Calculated properties

We ran SCAN+rVV10 on WNb3S8 (R-3m, no. 166) (remark: doubtful: it includes the strain energy of another functional's geometry) and found that its mixing enthalpy with respect to R-3m NbS2 and R-3m WS2 is 8.552 meV per atom.